Computed values

compound  space group  case  theory  remark  result
zinc blende GaAs  -  H hopping between interstitial positions, path: the lowest for long-range travel, charge +1  PBEsol  the same calculation in r2SCAN missed its lab check  pressure derivative of the migration barrier, dE_m/dP -6.4 Å³; biaxial strain sensitivity of the activation energy for migration, (001) plane, tension positive, signed minimum over orientations 19 meV/%; rate of change of the diffusion barrier with equibiaxial tensile strain in the (001) plane, highest value over orientations 53 meV/%; min. dE_m/dε over orientations (uniaxial stress ∥ [110], tensile ε > 0) 6 meV/%; largest (most positive) strain coefficient of the migration energy among orientations, under uniaxial tension along [110] 46 meV/%
gas-phase reaction MoOCl4 + Si(OH)(OSiH3)3 → MoO(OH)Cl3 + SiCl(OSiH3)3  -  second reactant: a molecular model of a lone silanol; surface modeled: silica  ωB97X-D3(BJ)  -  length of the reacting Mo–Cl bond in the first reactant 2.27 Å; Mayer bond order of the reacting Mo-Cl bond in the first reactant 1.09; Mo Hirshfeld charge (first reactant) 0.82 e; reacting Si-O bond distance in reactant 2 1.63 Å; Mayer bond order of the reacting Si-O bond in the second reactant 1.34; q(Si) (Hirshfeld, reacting atom of reactant 2) 0.61 e
Mg_Al at the Σ5(310)[001] STGB in NiAl (CsCl structure)  -  segregant areal density 3.86 nm^-2  PBEsol + Landauer transport  the same calculation in r2SCAN missed its lab check on pure metals' clean boundaries; may not be converged  change in specific resistance relative to the clean grain boundary 0.023 fΩ m²; specific resistance 0.579 fΩ m²; mean electron reflectivity 36.8 %; Landauer conductance per unit cross-sectional area 0.6359 ×10¹⁵ S/m²
a-In–Ga–Zn–O with cation ratio In:Ga:Zn = 4:1:1  -  O atom (neighbours Ga at 1.81 Å (which has 4 O), In at 2.18 Å (6 O), In at 2.20 Å (5 O); 2.52 Å from the defect) at an O vacancy (charge +2; the missing O was bonded to 3 In and 1 Ga; nearest metals In at 2.2 Å, Ga at 2.2 Å, In at 2.4 Å, In at 2.7 Å and Zn at 3.0 Å), broadening width 1 eV, energies corrected to reproduce the experimental peak in ZnO  LAK with a full core hole on r2SCAN geometries  such values missed their lab check; a learned potential made the glass; includes a lasting rearrangement of the glass  O K-edge absorption onset at a cross section of 0.25 Mb 531.35 eV; intensity-weighted mean energy of the O K-edge absorption (528–548 eV) 538.17 eV; O K-edge XAS peak position (1st of 3 peaks) 533.1 eV; photon energy of O K-edge absorption peak 2 of 3 538.9 eV; E_peak (O K-edge absorption, peak 3 of 3) 546.2 eV
Mo₅Si₃  I4/mcm, No. 140  Si-rich by 0.2 at.%  r2SCAN + transition-state theory with r2SCAN vibrations  this method missed its lab check on diffusion in compounds; a lower path may exist  in-plane (basal) diffusion activation energy Q at 300 °C for net transport of entire formula units (not tracer diffusion) 5.17 eV; log10 D of whole formula units (D in cm²/s, net transport, not tracer) at 100 °C, perpendicular to the c axis -70.0; log10 D of whole formula units (D in cm²/s, net transport, not tracer) at 300 °C, perpendicular to the c axis -46.0; log10 D of whole formula units (D in cm²/s, net transport, not tracer) at 400 °C, perpendicular to the c axis -39.3; basal-plane Arrhenius prefactor of the formula-unit diffusivity for net mass transport, non-tracer 0.3 cm²/s; ΔV* of the net-transport diffusivity of whole formula units (not tracer), in the basal plane 0.80 atomic volumes
polar Pca2₁ phase of ZrO₂ with 3.12 cat.% Ba and compensating vacancies on 1.56% of O sites  -  (001) thin film under +1% epitaxial strain, equal biaxial, one Zr₃₁BaO₆₃ SQS supercell, single-domain, Cartesian 1 along the longest lattice vector of the polar cell, 3 along +P with fluorite as the zero of polarization  LDA  not checked against measurements  elastic stiffness coefficient c11 (Voigt notation) 344 GPa; elastic stiffness coefficient c22 (Voigt notation) 348 GPa; elastic stiffness coefficient c33 (Voigt notation) 335 GPa; elastic stiffness coefficient c23 (Voigt notation) 112 GPa; elastic stiffness coefficient c13 (Voigt notation) 108 GPa; elastic stiffness coefficient c12 (Voigt notation) 127 GPa
InGaZnO₄ (amorphous, low density, 5.53 g/cm³)  -  O atom (bonded to 1 In, 1 Ga and 1 Zn; to 2 In, 1 Ga and 1 Zn without the defect; 2.94 Å from the defect) at an O vacancy holding two H (charge +2; as one H on metal and a hydroxyl; the missing O was bonded to 1 In and 2 Ga; nearest metals Ga at 1.7 Å, In at 2.2 Å, Ga at 2.5 Å, Zn at 3.0 Å and Ga at 3.5 Å)  r²SCAN  such values missed their lab check; a learned potential made the glass  C_Q (e²qQ/h) of ¹⁷O 4.16 MHz; η (EFG) 0.33
reaction Rh(acac)(cod)* → Rh(CH3C(O)CHC(CH2)O)(cod)* + H* on Rh(111) precovered with 0.6 acac per nm²  -  1.57 nm² cell, acac: acetylacetonate, cod: 1,5-cyclooctadiene  RPBE//rev-vdW-DF2  -  transition-state energy relative to that on the clean surface, both referenced to the gas phase 0.18 eV
H⁻ formation from gaseous TaH₂Cl₃ by electron-induced ion-pair dissociation, leaving TaHCl₃⁺  -  -  r2SCAN-D4//ωB97X-D3(BJ)  not checked against measurements  0 K thermochemical threshold energy 9.20 eV
amorphous Si3N4 with 4.3 NH2 and 4.3 NH per nm²  -  reaction Ru(tmm)(CO)3 → Ru(tmm)(CO)2* + CO (Ru(tmm)(CO)3 = tricarbonyl(trimethylenemethane)ruthenium) at a full inhibitor layer of pivalic acid (bound by tBuCOOH + NH2* → C5H9O2* + NH3; 3.4 per nm²), less one molecule per cell,, 1.16 nm² cell  optB88-vdW//r2SCAN+rVV10  not checked against measurements; its edge-sharing tetrahedra may be unusually reactive; one patch of a glass that a learned potential made; the slab has a lower form  reaction energy from the separated reactants to the adsorbed products 0.94 eV; reaction energy to the fully separated products, referenced to the separated reactants 0.96 eV
a-GaZnO (Ga:Zn = 1:5)  -  H on metal at an O vacancy holding two H (charge 0)  r²SCAN  such values missed their lab check, which had only other elements; a learned potential made the glass; some sites include a lasting rearrangement of the glass  mean magnitude of the ²H quadrupolar coupling constant C_Q over 4 sites 0.074 MHz; unsigned quadrupolar coupling C_Q of the ²H nucleus, lowest value among 4 sites 0.058 MHz; highest absolute value of C_Q(²H) across 4 sites 0.090 MHz; SD (1σ) of abs(C_Q) for ²H over 4 sites 0.016 MHz
reaction Co(tmeda)Cl* → Co(tmeda)* + Cl* on Si-terminated CoSi2(111)  -  tmeda: tetramethylethylenediamine  harmonic transition-state theory on rev-vdW-DF2  this method missed its lab check on barriers; no saddle was found on the path  log10 k_fwd (s⁻¹) at 200 °C 12.3; log10 k_fwd (s⁻¹) at 300 °C 12.6; log10 k_fwd (s⁻¹) at 400 °C 12.8; common logarithm of the rate constant of the back reaction in s⁻¹ per site, at 300 °C and unit coverages 9.1
amorphous HfO2 with 6.7 OH per nm²  -  pyrrole adsorbed, 1.19 nm² cell  transition-state theory on ωB97M-V//r2SCAN+rVV10  not checked against measurements; one patch of a glass that a learned potential made  Arrhenius E_a for molecular desorption at 250 °C 0.85 eV; log10 k_des (k_des in s⁻¹) for desorption of the intact molecule at 150 °C 6.4; log10 k_des (k_des in s⁻¹) for desorption of the intact molecule at 250 °C 8.4; log10 k_des (k_des in s⁻¹) for desorption of the intact molecule at 350 °C 9.7; log10 k_des (k_des in s⁻¹) for desorption of the intact molecule at 450 °C 10.6
pristine Ru(0001)  -  F atom (bonded to 3 Ru of the surface; one of 2 alike) of reacted NF3 (split into N (on Ru) and 3 × F (on Ru)), coverage 0.99 × 10¹⁴ cm⁻²  RPBE ΔSCF on r2SCAN+rVV10 geometries  its lab check passed, but had no case like this; other products may be lower  F 1s core-electron binding energy (CEBE) from E_F on a scale anchored to one measured line 683.14 eV
the aqueous cleavage of the Si-N bond of Si(NHSiH3)2(OH)-NHSiH3 (a cluster model of silicon nitride) by H3PO4 with H3O⁺  -  3 further explicit waters, etchant at 1 mol/L, its parts already together, associative path  ωB97M-V/SMD//B3LYP-D4  this method missed its lab check  E_elec(RC) rel. to isolated reactants -60.2 kJ mol⁻¹; electronic energy of TS1 (Si–O bond formation) relative to the isolated reactants -37.2 kJ mol⁻¹; electronic energy of INT1 (adduct) relative to the isolated reactants -74.2 kJ mol⁻¹; E_el(INT2, adduct) − E_el(separated reactants) -85.6 kJ mol⁻¹; ΔE(TS2, H transfer) relative to separated reactants -67.4 kJ mol⁻¹; electronic energy of the third intermediate (an adduct) with respect to the isolated reactants -94.7 kJ mol⁻¹
Re(0001) with 1.0 F per nm² on its terrace  -  etch step *ReF + *F → ReF2(g) (the Re is an adatom, and takes F from the terrace), 1.05 nm² cell  r2SCAN+rVV10  not checked against measurements; a higher saddle may lie on the way; the open-shell product is less sure  largest cumulative energy rise from any state to a later one on the reaction and desorption pathway 5.68 eV
bare W(110) surface  -  HfCl4 adsorbed on a full inhibitor layer of diethyl disulfide (bound by Et2S2 → 2 C2H5S*; 2.7 per nm²), less one molecule per cell,, cell footprint 1.48 nm², gas pressure set to 10 Pa  transition-state theory on r2SCAN+rVV10  not checked against measurements; it binds more strongly between the inhibitors; with estimated vibrations  log10 of the fractional coverage of physisorbed or chemisorbed intact molecules in equilibrium with the gas at 250 °C, not counting reactions -7.5
a-GaZnO (Ga:Zn = 5:1)  -  O atom (bonded to 4 Ga; 3.26 Å from the defect) at interstitial H (charge +1; as a hydroxyl; nearest metals Ga at 2.5 Å, Ga at 2.5 Å, Zn at 2.5 Å, Zn at 2.5 Å and Ga at 2.6 Å)  LAK on r2SCAN geometries  such values missed their lab check; a learned potential made the glass; includes a lasting rearrangement of the glass  C_Q (e²qQ/h) of ¹⁷O -2.12 MHz
gas-phase reaction GeF4 + H2S → GeF3(SH) + HF  -  -  CCSD(T)//PBE0-D3(BJ)  not checked against measurements; the barrier from the reactants' complex may be much higher  ΔH‡ (298 K), one step, relative to separated reactants 96.7 kJ mol⁻¹
Al-terminated θ-CuAl2(001) with a flat, clean surface  -  (1×1) surface cell  r2SCAN + Boltzmann transport  this method missed its lab check on pure metals  non-specularity 1 − p of electron scattering (0 if specular) 0.180; one surface's contribution to (ρ − ρ_0)d in a thick film 3.58 μΩ cm nm; drift-momentum loss fraction 1 − p on electron scattering, as calculated before relaxation (specular = 0) 0.180; surface-scattering contribution to the resistivity–thickness product per surface, thick-film limit, for fully diffuse scattering (p = 0) 19.90 μΩ cm nm
amorphous SiO₂ with 4.1 OH/nm²  -  cell's unreacted O-H bonds (4, held in place) around the step O-H* + SiHCl3 → O-SiHCl2* + HCl, slab model with a cell area of 1.5 nm²  PBEsol Born charges  not checked against measurements; one small patch, and a learned potential made the glass; rough, from few k-points  pre-reaction IR intensity summed over their stretching modes, with the field perpendicular to the surface 34 km/mol
MoO2Cl2 adsorbed on Si(100)-(2×1), with one NH2 and one H on each dimer, and every NH2 on the same side of the row  -  coverage 0.85 per nm², reacted: split into MoOCl2 (on N) and O (on Si), 1 Mo-O bond opened  r2SCAN+rVV10  not checked against measurements; other products may be lower  reactive adsorption energy relative to the gas-phase molecule (negative = exothermic) -2.43 eV
a-GaZnO (Ga:Zn = 2:1)  -  Zn atom (neighbours O at 1.99, 2.02, 2.03, 2.16 and 2.16 Å; nearest metal Ga at 3.02 Å), pristine structure from quench run 1  r2SCAN ΔSCF  not checked against measurements; a learned potential made the glass  zinc 2p core-level binding energy minus its mean value in the film without defects -0.05 eV
AlMe2Cl adsorbed on hydroxylated α-Al2O3(0001), with 5.1 terminal OH and 5.1 bridging OH per nm²  -  0.73 intact molecules per nm²  r2SCAN+rVV10  -  shortest Al-O bond length between adsorbate and surface 1.88 Å; shortest H-bond distance r(H···Cl), surface O-H donor 2.17 Å; maximum adsorption-induced Al–Cl bond length change 0.129 Å; maximum adsorption-induced Al–C bond length change 0.013 Å